Computed values

With r2SCAN meta-GGA, we obtain for Ru at a Σ = 13 (510)[001] symmetric tilt GB in body-centred cubic Mo (most compressed Mo substitutional site, solute coverage 1/0.76 nm⁻²) (remark: this method missed its lab check) a segregation energy relative to a substitutional site in bulk Mo (negative = favorable segregation) of -0.48 eV.